DFT results

Task: estimate the GGA-PBE result for Lu4S3Cl6 (space group P1).
Answer: magnetic moment 0.00 μB per atom